{"compound": "phosphosilicate glass with one P to eight Si (modelled as Si32P4O74)", "system": "one H2O molecule, at one cell's bottleneck, in a ring of 6 Si, 1 P and 7 O atoms, centred 2.32 Å from the nearest atom of the undisturbed glass, closest contact H to O 2.05 Å", "method": "r2SCAN+rVV10", "remark": "the glass is a bond-switching model; one of the path's saddles is unconfirmed, so the barrier may be too low", "length of the hop over the barrier [Å]": 4.2, "largest net move of an atom of the glass in the hop over the barrier [Å]": 0.6, "barrier of that single hop from its shallower side (at coarser settings) [eV]": 0.12, "barrier of that single hop from its deeper side (at coarser settings) [eV]": 0.58}
{"compound": "hydrogenated amorphous silicon carbonitride (SiCN:H) with 39% H (modelled as Si36N22C28H54)", "system": "one Ne atom, at one cell's bottleneck, centred 1.96 Å from the nearest atom of the undisturbed glass, closest contact Ne to H 2.19 Å", "method": "r2SCAN+rVV10", "remark": "the glass is a bond-switching model", "length of the hop over the barrier [Å]": 5.3, "largest net move of an atom of the glass in the hop over the barrier [Å]": 0.5, "barrier of that single hop from its shallower side (at coarser settings) [eV]": 0.15, "barrier of that single hop from its deeper side (at coarser settings) [eV]": 0.19}
{"compound": "hydrogenated amorphous silicon-carbon alloy (a-SiC:H) with 42 at.% H (model composition Si40C44H60)", "system": "one triplet O2 molecule, at the bottleneck of one simulation cell, centered 1.66 Å from the nearest atom of the unperturbed glass, shortest guest–host contact O···H 1.99 Å", "method": "r2SCAN+rVV10", "remark": "the glass is a bond-switching model; the search can miss sites where the gas takes an electron or reacts", "length of the hop over the barrier [Å]": 4.4, "largest net move of an atom of the glass in the hop over the barrier [Å]": 0.3, "barrier of that single hop from its shallower side (at coarser settings) [eV]": 0.38, "barrier of that single hop from its deeper side (at coarser settings) [eV]": 0.41}
{"compound": "hydrogen-free a-SiOC containing 9 at.% carbon (Si42C10O64 cell)", "system": "one H2 molecule, in the ring of 7 Si and 7 O forming one cell's limiting constriction, whose centre lies 2.3 Å from the nearest atom of the undistorted network, shortest contact 2.21 Å for H···O", "method": "r2SCAN+rVV10", "remark": "the glass is a bond-switching model", "length of the hop over the barrier [Å]": 5.9, "largest net move of an atom of the glass in the hop over the barrier [Å]": 0.0, "barrier of that single hop from its shallower side (at coarser settings) [eV]": 0.28, "barrier of that single hop from its deeper side (at coarser settings) [eV]": 0.29}
{"compound": "organosilicate glass (SiCOH) with one methyl group to each Si (modelled as Si22C22O33H66)", "system": "one triplet O2 molecule, at one cell's bottleneck, centred 2.02 Å from the nearest atom of the undisturbed glass, closest contact O to H 2.43 Å", "method": "r2SCAN+rVV10", "remark": "the glass is a bond-switching model; the search can miss sites where the gas takes an electron or reacts; a lower path may be missing", "length of the hop over the barrier [Å]": 4.7, "largest net move of an atom of the glass in the hop over the barrier [Å]": 1.4, "barrier of that single hop from its shallower side (at coarser settings) [eV]": 0.14, "barrier of that single hop from its deeper side (at coarser settings) [eV]": 0.31}
{"compound": "hydrogenated amorphous carbon (a-C:H, 36 at.% H, C96H54 cell)", "system": "one Xe atom, at the bottleneck of one simulation cell, centered 1.63 Å from the nearest atom of the unperturbed glass, shortest guest–host contact Xe···H 2.22 Å", "method": "r2SCAN+rVV10", "remark": "the glass is a bond-switching model", "length of the hop over the barrier [Å]": 5.6, "largest net move of an atom of the glass in the hop over the barrier [Å]": 0.7, "barrier of that single hop from its shallower side (at coarser settings) [eV]": 2.48, "barrier of that single hop from its deeper side (at coarser settings) [eV]": 4.16}
{"compound": "low-density SiO2 glass", "system": "one Xe atom, in the ring of 8 Si and 8 O forming one cell's limiting constriction, whose centre lies 2.7 Å from the nearest atom of the undistorted network, shortest contact 3.03 Å for Xe···O", "method": "r2SCAN+rVV10", "remark": "the glass is a bond-switching model", "length of the hop over the barrier [Å]": 5.5, "largest net move of an atom of the glass in the hop over the barrier [Å]": 0.1, "barrier of that single hop from its shallower side (at coarser settings) [eV]": 0.75, "barrier of that single hop from its deeper side (at coarser settings) [eV]": 0.80}
{"compound": "amorphous HfSiO4", "system": "one Ne atom, at one cell's bottleneck, in a ring of 3 Hf, 2 Si and 5 O atoms, centred 2.01 Å from the nearest atom of the undisturbed glass, closest contact Ne to O 2.39 Å", "method": "r2SCAN+rVV10", "remark": "a learned potential made the glass", "length of the hop over the barrier [Å]": 5.4, "largest net move of an atom of the glass in the hop over the barrier [Å]": 0.2, "barrier of that single hop from its shallower side (at coarser settings) [eV]": 0.59, "barrier of that single hop from its deeper side (at coarser settings) [eV]": 0.85}
{"compound": "amorphous SiO2 network averaging 1/6 OH group per Si atom (model stoichiometry Si36O75H6)", "system": "one triplet O2 molecule, at the bottleneck of one simulation cell, centered 0.63 Å from the nearest atom of the unperturbed glass, shortest guest–host contact O···H 1.97 Å", "method": "r2SCAN+rVV10", "remark": "the glass is a bond-switching model; the search can miss sites where the gas takes an electron or reacts", "length of the hop over the barrier [Å]": 6.0, "largest net move of an atom of the glass in the hop over the barrier [Å]": 1.7, "barrier of that single hop from its shallower side (at coarser settings) [eV]": 0.74, "barrier of that single hop from its deeper side (at coarser settings) [eV]": 0.96}
{"compound": "amorphous Si44O66 (SiOₓ, x = 1.5)", "system": "one H2 molecule, in the ring of 8 Si and 6 O forming one cell's limiting constriction, whose centre lies 2.05 Å from the nearest atom of the undistorted network, shortest contact 2.05 Å for H···O", "method": "r2SCAN+rVV10", "remark": "the glass is a bond-switching model", "length of the hop over the barrier [Å]": 6.5, "largest net move of an atom of the glass in the hop over the barrier [Å]": 0.0, "barrier of that single hop from its shallower side (at coarser settings) [eV]": 0.60, "barrier of that single hop from its deeper side (at coarser settings) [eV]": 0.62}
{"compound": "Al2SiO5 glass", "system": "one triplet O2 molecule, at the bottleneck of one cell, ring of 4 Al, 2 Si and 6 O atoms, centered 1.46 Å from the nearest atom of the unperturbed glass, shortest contact O–O 2.38 Å", "method": "r2SCAN+rVV10", "remark": "a learned potential made the glass; the search can miss sites where the gas takes an electron or reacts", "length of the hop over the barrier [Å]": 3.7, "largest net move of an atom of the glass in the hop over the barrier [Å]": 0.6, "barrier of that single hop from its shallower side (at coarser settings) [eV]": 0.54, "barrier of that single hop from its deeper side (at coarser settings) [eV]": 2.17}
{"compound": "amorphous SiOCN network in which 11% of the atoms are hydrogen (simulation cell Si40O40N18C10H14)", "system": "one CO molecule, at one cell's bottleneck, in a ring of 11 Si, 1 C, 3 N and 7 O atoms, centred 2.24 Å from the nearest atom of the undisturbed glass, closest contact C to H 2.34 Å", "method": "r2SCAN+rVV10", "remark": "the glass is a bond-switching model; for the intact gas, which may also react with the glass", "length of the hop over the barrier [Å]": 7.0, "largest net move of an atom of the glass in the hop over the barrier [Å]": 0.2, "barrier of that single hop from its shallower side (at coarser settings) [eV]": 0.39, "barrier of that single hop from its deeper side (at coarser settings) [eV]": 0.45}
{"compound": "low-k organosilicate glass (SiCOH) with a 2:3 CH3:Si ratio (Si27C18O45H54 supercell)", "system": "one Cl2 molecule, at the bottleneck of one simulation cell, centered 1.81 Å from the nearest atom of the unperturbed glass, shortest guest–host contact Cl···H 2.61 Å", "method": "r2SCAN+rVV10", "remark": "the glass is a bond-switching model; for the intact gas, which may also react with the glass; a lower path may be missing; the top is approximate, as no saddle converged", "length of the hop over the barrier [Å]": 0.9, "largest net move of an atom of the glass in the hop over the barrier [Å]": 0.4, "barrier of that single hop from its shallower side (at coarser settings) [eV]": 0.79, "barrier of that single hop from its deeper side (at coarser settings) [eV]": 0.80}
{"compound": "H12Si108 model of a-Si:H with 10% H", "system": "one HF molecule, guest in the ring of 10 Si forming one cell's bottleneck, centered 2.08 Å from the nearest atom of the guest-free glass, with a closest H–Si contact of 2.29 Å", "method": "r2SCAN+rVV10", "remark": "a learned potential made the glass; for the intact gas, which may also react with the glass", "length of the hop over the barrier [Å]": 4.6, "largest net move of an atom of the glass in the hop over the barrier [Å]": 0.2, "barrier of that single hop from its shallower side (at coarser settings) [eV]": 2.78, "barrier of that single hop from its deeper side (at coarser settings) [eV]": 3.38}
{"compound": "hydrogenated amorphous silicon nitride (SiN:H) with 20% H (modelled as Si44N62H26)", "system": "one Ne atom, at one cell's bottleneck, in a ring of 8 Si and 8 N atoms, centred 1.87 Å from the nearest atom of the undisturbed glass, closest contact Ne to H 2.12 Å", "method": "r2SCAN+rVV10", "remark": "the glass is a bond-switching model; the barrier is only a lower bound for its path; the top is approximate, as no saddle converged", "length of the hop over the barrier [Å]": 2.4, "largest net move of an atom of the glass in the hop over the barrier [Å]": 0.3, "barrier of that single hop from its shallower side (at coarser settings) [eV]": 0.02, "barrier of that single hop from its deeper side (at coarser settings) [eV]": 0.69}
{"compound": "B- and P-doped silica glass with B:P:Si = 3:2:14 (simulated as Si28B6P4O75)", "system": "one NO molecule, at one cell's bottleneck, in a ring of 7 Si, 1 B, 3 P and 11 O atoms, centred 2.27 Å from the nearest atom of the undisturbed glass, closest contact O to O 2.57 Å", "method": "r2SCAN+rVV10", "remark": "the glass is a bond-switching model; the search can miss sites where the gas takes an electron or reacts", "length of the hop over the barrier [Å]": 5.1, "largest net move of an atom of the glass in the hop over the barrier [Å]": 0.4, "barrier of that single hop from its shallower side (at coarser settings) [eV]": 0.30, "barrier of that single hop from its deeper side (at coarser settings) [eV]": 0.48}
{"compound": "HfAl2O5 glass", "system": "one He atom, at the bottleneck of one simulation cell, within a ring of 2 Al, 2 Hf and 4 O, centered 1.59 Å from the nearest atom of the unperturbed glass, shortest contact He···O 1.99 Å", "method": "r2SCAN+rVV10", "remark": "a learned potential made the glass", "length of the hop over the barrier [Å]": 4.9, "largest net move of an atom of the glass in the hop over the barrier [Å]": 0.1, "barrier of that single hop from its shallower side (at coarser settings) [eV]": 1.07, "barrier of that single hop from its deeper side (at coarser settings) [eV]": 1.40}
{"compound": "Al3O3N glass", "system": "one He atom, at the bottleneck of one simulation cell, within a ring of 5 Al, 1 N and 4 O, centered 1.67 Å from the nearest atom of the unperturbed glass, shortest contact He···O 2.00 Å", "method": "r2SCAN+rVV10", "remark": "a learned potential made the glass", "length of the hop over the barrier [Å]": 6.2, "largest net move of an atom of the glass in the hop over the barrier [Å]": 0.2, "barrier of that single hop from its shallower side (at coarser settings) [eV]": 0.73, "barrier of that single hop from its deeper side (at coarser settings) [eV]": 1.23}
{"compound": "Ta2O5 glass", "system": "one N2 molecule, in the ring of 5 Ta and 5 O forming one cell's limiting constriction, whose centre lies 1.58 Å from the nearest atom of the undistorted network, shortest contact 2.21 Å for N···O", "method": "r2SCAN+rVV10", "remark": "a learned potential made the glass; bonds of the glass change", "length of the hop over the barrier [Å]": 3.3, "largest net move of an atom of the glass in the hop over the barrier [Å]": 0.6, "barrier of that single hop from its shallower side (at coarser settings) [eV]": 0.09, "barrier of that single hop from its deeper side (at coarser settings) [eV]": 2.86}
{"compound": "Si2N2O glass", "system": "one Kr atom, at the diffusion bottleneck of one model cell, within a ring of 6 silicon, 5 nitrogen and 1 oxygen atoms, centred 1.81 Å from the nearest atom of the undistorted glass, with a closest contact of 2.46 Å between Kr and N", "method": "r2SCAN+rVV10", "remark": "a learned potential made the glass", "length of the hop over the barrier [Å]": 5.4, "largest net move of an atom of the glass in the hop over the barrier [Å]": 0.7, "barrier of that single hop from its shallower side (at coarser settings) [eV]": 1.42, "barrier of that single hop from its deeper side (at coarser settings) [eV]": 4.57}
{"compound": "TiO2 glass", "system": "one H2O molecule, in the ring of 5 Ti and 5 O forming one cell's limiting constriction, whose centre lies 1.6 Å from the nearest atom of the undistorted network, shortest contact 1.48 Å for H···O", "method": "r2SCAN+rVV10", "remark": "a learned potential made the glass; bonds of the glass change; for the intact gas, which may also react with the glass; a lower path may be missing", "length of the hop over the barrier [Å]": 1.3, "largest net move of an atom of the glass in the hop over the barrier [Å]": 1.7, "barrier of that single hop from its shallower side (at coarser settings) [eV]": 0.58, "barrier of that single hop from its deeper side (at coarser settings) [eV]": 0.80}
{"compound": "Si4O5N2 glass", "system": "one N2 molecule, at the bottleneck of one cell, ring of 7 Si, 3 N and 4 O atoms, centered 2.13 Å from the nearest atom of the unperturbed glass, shortest contact N–O 2.53 Å", "method": "r2SCAN+rVV10", "remark": "a learned potential made the glass", "length of the hop over the barrier [Å]": 6.9, "largest net move of an atom of the glass in the hop over the barrier [Å]": 0.2, "barrier of that single hop from its shallower side (at coarser settings) [eV]": 0.86, "barrier of that single hop from its deeper side (at coarser settings) [eV]": 1.14}
{"compound": "amorphous Al2O3", "system": "one N2 molecule, at one cell's bottleneck, in a ring of 5 Al and 5 O atoms, centred 0.79 Å from the nearest atom of the undisturbed glass, closest contact N to Al 2.18 Å", "method": "r2SCAN+rVV10", "remark": "a learned potential made the glass; bonds of the glass change; for the intact gas, which may also react with the glass; a lower path may be missing", "length of the hop over the barrier [Å]": 4.6, "largest net move of an atom of the glass in the hop over the barrier [Å]": 0.5, "barrier of that single hop from its shallower side (at coarser settings) [eV]": 3.24, "barrier of that single hop from its deeper side (at coarser settings) [eV]": 3.26}
{"compound": "organosilicate glass (SiCOH) with CH2 as a quarter of its bridges (modelled as Si32C16O48H32)", "system": "one triplet O2 molecule, at one cell's bottleneck, in a ring of 7 Si and 7 O atoms, centred 2.43 Å from the nearest atom of the undisturbed glass, closest contact O to O 2.67 Å", "method": "r2SCAN+rVV10", "remark": "the glass is a bond-switching model; the search can miss sites where the gas takes an electron or reacts", "length of the hop over the barrier [Å]": 5.1, "largest net move of an atom of the glass in the hop over the barrier [Å]": 0.3, "barrier of that single hop from its shallower side (at coarser settings) [eV]": 0.40, "barrier of that single hop from its deeper side (at coarser settings) [eV]": 0.45}